We ran HSE on InAl2SbAs2 (I-4m2) and found that its theoretical energy band gap is 1.5 eV.